formula, space group, case, method, remark, γ_surf [J/m2]
La3Pd2Sn4, C2/m, "(010) surface, 4.7 Å film", PET-OMat-S (machine-learned potential), -, 0.80
Cu5 Mg1 (10-10), R32, 3.9 Å film, PBEsol, -, 1.61
Ba1 In1 O6 Te1 (11-20), P312, 10.9 Å film, MS0, doubtful: it includes the strain energy of another functional's geometry, 0.95
Cu2 La2 O5 (100), Pbam, 8.1 Å film, HSE03, doubtful: it includes the strain energy of another functional's geometry, 1.42